* the gas-phase dissociative ionization e⁻ + ZnEt(OH) → ZnEt⁺ + OH + 2 e⁻: ωB97M-V//ωB97X-D3(BJ) (remark: not checked against measurements) thermochemical onset at 0 K 11.29 eV
* non-crystalline In–Ga–Zn oxide with [In]:[Ga]:[Zn] = 4:1:1, O atom (bonded to 2 In and 1 Zn at 1.92 to 2.04 Å), quenched structure 2, no defects: r2SCAN with semicore states (remark: such values missed their lab check; a learned potential made the glass) oxygen-17 quadrupolar coupling C_Q 4.86 MHz
* atomic H adsorbed on Rh(211): rev-vdW-DF2 (remark: this method missed its lab check) reaction energy of formation from gaseous H2 -0.56 eV
* Ga1 N1, Pb_Ga, M_tot = 1 μ_B at q = 0, M_tot = 0 μ_B at q = -1: HISS (remark: such values missed their lab check) vertical photoionization energy for electron emission from charge state -1 1.29 eV, vertical emission energy for radiative hole capture at charge state -1 2.77 eV